Simulation summary

α-cristobalite SiO2(101) with 4.9 single silanols per nm², etch step (*O)3Ti(OH) + HF(g) + H2O(g) → (*O)3TiF + H2O(g) + H2O(g) (HF replacing OH, with H2O as the proton's relay; Ti in place of the reacting Si atom), 1.63 nm² cell | r2SCAN+rVV10 (remark: the saddle covers only a later part of the step) | Ti-F distance at the transition state (a bond that the reaction forms): 1.81 Å | O-H distance at the transition state (a bond that the reaction forms, shorter of two): 0.96 Å | O-H distance at the transition state (a bond that the reaction forms, longer of two): 0.97 Å | scissile F–H bond length in the transition structure: 1.97 Å | scissile O–H bond length in the transition structure: 2.79 Å | scissile Ti–O bond length in the transition structure: 3.15 Å
gaseous InBr3(NCMe)⁻, doublet, in loosely held pieces, anion of: (acetonitrile)tribromoindium | ωB97X-D3(BJ) | ZPVE: 1.315 eV
F_i in bcc Mo at the asymmetric Σ75 GB (3 4̄ 0)/(2 1̄1 10), 52.2°, 129 sites prescreened with a machine-learned potential, this one at rank 41 from the most stable, 0.67 solute atoms per square nanometre | PBEsol + Landauer transport (remark: the same calculation in r2SCAN missed its lab check on pure metals' clean boundaries; it moved off that site as it relaxed) | ΔγGB (specific resistance change from the clean GB): 0.039 fΩ m² | RA: 0.945 fΩ m² | mean reflection coefficient for electrons arriving from the (3 4̄ 0) grain: 53.8 % | mean reflection coefficient for electrons arriving from the (2 1̄1 10) grain: 53.1 % | G/A (Landauer): 0.5658 ×10¹⁵ S/m²
Ba1 Ge2 Rh2 [#139], r2SCAN-relaxed structure | r2SCAN + SOC + Boltzmann transport with a constant mean free path (remark: not checked against measurements) | [ρ(B) − ρ(0)]/ρ(0) (orbital, B ⊥ J, mean of three axes, Bλ = 100 T nm): 0.81 % | [ρ(B) − ρ(0)]/ρ(0) (orbital, B ⊥ J, mean of three axes, Bλ = 1000 T nm): 20 % | longitudinal orbital MR ratio [ρ(B) − ρ(0)]/ρ(0) at Bℓ = 100 T nm, three-axis mean: 0.19 % | longitudinal orbital MR ratio [ρ(B) − ρ(0)]/ρ(0) at Bℓ = 1000 T nm, three-axis mean: 5.2 %
amorphous In-Ga-Zn oxide (In:Ga:Zn = 10:1:1), O atom (bonded to 2 In and 1 Ga; 3.61 Å from the defect) at an O vacancy holding one H (charge -1; as H on metal; the missing O was bonded to 3 In; nearest metals In at 2.1 Å, In at 2.2 Å, In at 2.4 Å, Ga at 2.9 Å and In at 3.5 Å) | HSE06 on r2SCAN geometries (remark: such values missed their lab check; a learned potential made the glass; it may ionize in a larger cell; metals trap two of the electrons, and in HSE06 such forms are almost never as stable as charge +1; includes a lasting rearrangement of the glass) | C_Q(¹⁷O): 4.10 MHz
melt-quenched amorphous InGaZnO₄ (quench rate 270 K/ps), Zn atom (bonded to 4 O; 3.78 Å from the defect) at an O vacancy holding one H (charge -1; as H on metal; the missing O was bonded to 2 In and 1 Ga; nearest metals Ga at 1.6 Å, In at 2.1 Å, In at 2.7 Å, Ga at 3.5 Å and Ga at 3.6 Å) | HSE06 on r2SCAN geometries (remark: such values missed their lab check; a learned potential made the glass; it may ionize in a larger cell; metals trap two of the electrons, and in HSE06 such forms are almost never as stable as charge +1) | ⁶⁷Zn quadrupolar coupling constant C_Q: -22.1 MHz
gaseous tetraethoxozirconium (Zr(OEt)4), C atom (bonded to 2 H, O and C; one of 4 alike), in the isolated-molecule limit | r2SCAN on r2SCAN+rVV10 geometries | C Bader charge (ground state): 0.59 e | Bader charge of C with the core hole (hole charge included): -0.52 e
the reaction Co(CH2CHCH2)(CO)3* → Co(CH2CHCH2)(CO)2* + CO* on Co/Si-terminated CoSi(100) precovered with 3.8 CO per nm², 1.56 nm² cell | harmonic transition-state theory on RPBE//rev-vdW-DF2 (remark: the barrier may be too high, as the path starts above the reactants' lowest state; an earlier saddle may be higher) | 200 °C forward rate constant, log10(k/s⁻¹): 13.0 | 300 °C forward rate constant, log10(k/s⁻¹): 13.1 | 400 °C forward rate constant, log10(k/s⁻¹): 13.1 | log10 of the reactive sticking probability at 300 °C, assuming no blocking by the layer: -8.0
amorphous Al₂O₃ surface with an OH density of 7.2 nm⁻², reaction RuCp2 → Ru(C5H5)* + C5H5* (RuCp2 = bis(cyclopentadienyl)ruthenium), supercell area 1.11 nm², p_gas = 10 Pa | transition-state theory on HSE06-D3(BJ)//r2SCAN+rVV10 (remark: r2SCAN+rVV10 missed its lab check on sticking probabilities; a higher saddle may lie on the way; one patch of a glass that a learned potential made; the product can fall back, so it assumes a further step that takes 1 s; the saddle covers only part of the step; the saddle may be that of another motion; the slab has a lower form; with estimated vibrations) | log10 of the site-normalized net reaction rate in s⁻¹ at 150 °C, with competing channels neglected: -37.1 | log10 of the site-normalized net reaction rate in s⁻¹ at 250 °C, with competing channels neglected: -32.6 | log10 of the site-normalized net reaction rate in s⁻¹ at 350 °C, with competing channels neglected: -29.6 | log10 of the site-normalized net reaction rate in s⁻¹ at 450 °C, with competing channels neglected: -27.4
Sb-doped ZnO (P63mc, 2.08% of Zn sites substituted, 8.8×10²⁰ cm⁻³), ordered neutral dopants, r2SCAN lattice parameters of the pristine host, site symmetry 3m, spin-orbit coupling neglected | LAK on r2SCAN geometries (remark: the same calculation in HSE06 missed its lab check; another form is close in energy, and other methods may prefer it) | calculated doping-induced band gap change between the host-like band edges: 0.288 eV
RhCl₂* dissociation to RhCl* + Cl* on Cl/Rh(211) with an initial coverage of 3.7 Cl atoms/nm², surface cell area 1.07 nm² | harmonic transition-state theory on optB88-vdW//rev-vdW-DF2 (remark: the same calculation in rev-vdW-DF2 missed its lab check on clean surfaces' barriers) | 200 °C forward rate constant, log10(k/s⁻¹): 9.0 | 300 °C forward rate constant, log10(k/s⁻¹): 9.6 | 400 °C forward rate constant, log10(k/s⁻¹): 10.1 | log10 of the backward rate constant in site⁻¹ s⁻¹ at 300 °C and unit coverages: 10.0
Si₀.₅Ge₀.₅(100) (2×1) reconstruction with one Cl on each atom of the dimers, etch step Cl2(g) → Cl (held as an anion, near the surface but with no covalent bond to it) + Cl (on the site's own Si and its neighbour Ge), with the surface's Si-Ge parted (the first reaction of Cl2 near the Si-Ge back bond of (*Ge)(*GeCl)(*Si)SiCl), 1.22 nm² surface cell | transition-state theory on rev-vdW-DF2//r2SCAN+rVV10 (remark: r2SCAN+rVV10 missed its lab check on barriers; another bond may react more easily; one random arrangement of the alloy) | log10 of the rate per vacant site in s⁻¹ for barrier crossing from the gas phase, 1 Torr and 25 °C: -2.5 | log10 of the rate per vacant site in s⁻¹ for barrier crossing from the gas phase, 1 Torr and 250 °C: -0.4 | log10 of the rate per vacant site in s⁻¹ for barrier crossing from the gas phase, 1 Torr and 600 °C: 0.9 | log10 k_ads→TS (s⁻¹) at 25 °C, adsorbed state as reactant: 4.4 | log10 k_ads→TS (s⁻¹) at 250 °C, adsorbed state as reactant: 7.5
gaseous BMe(OiPr), name: isopropoxo(methyl)boron | ωB97M-V//ωB97X-D3(BJ) | change in cation energy upon geometry optimization from the neutral structure: -1.76 eV
monoclinic gallium sesquioxide, N(O)-C(O), charge -1, on the O site with 3 Ga at 1.84 to 1.94 Å, atom: Ga with 1 C at 1.97 Å and 5 O at 1.97 to 2.25 Å, 2.0 Å from the defect | PBEsol ΔSCF on r2SCAN geometries (remark: such values missed their lab check, which had only other elements) | ΔEB(Ga 2p) relative to the same site in the perfect lattice: -0.84 eV | ΔEB(Ga 2p) relative to the perfect-crystal Ga site average: -0.91 eV
hafnium zirconate (HfZrO₄) [#7], Agᵢ defect, chemically ordered alloy, most stable configuration on the diffusion path | DFT (PBEsol) (remark: a rival form or path lies close; the supercell may bias an open shell's anisotropy; not checked against measurements) | min eig(Pij), elastic dipole tensor, q = +2, EF − E_VBM = 0 (positive for expansion): 17.9 eV | middle of the three eigenvalues of the elastic dipole P, charge state q = +2, Fermi level pinned at the VBM, P > 0 for expansion: 20.5 eV | highest principal component of the elastic dipole tensor, P_max (charge state +2, Fermi level at the valence band maximum, positive for expansion of the host): 28.7 eV
pristine amorphous HfO₂, reaction [C2H6N]* + MoCl5 → Cl* + [C2H6N]MoCl4* at a full inhibitor layer of (dimethylamino)trimethylsilane (bound by SiMe3(NMe2) → SiC3H9* + C2H6N*; 0.8 per nm²), supercell area 1.19 nm², p_gas = 10 Pa | transition-state theory on r2SCAN+rVV10 (remark: not checked against measurements; from a constrained structure, not a true saddle; one patch of a glass that a learned potential made; the true top may be higher; with estimated vibrations) | log10 of the site-normalized net reaction rate in s⁻¹ at 250 °C, with competing channels neglected: -5.6 | log10 of the site-normalized net reaction rate in s⁻¹ at 400 °C, with competing channels neglected: -1.4 | log10 of the site-normalized net reaction rate in s⁻¹ at 550 °C, with competing channels neglected: 0.8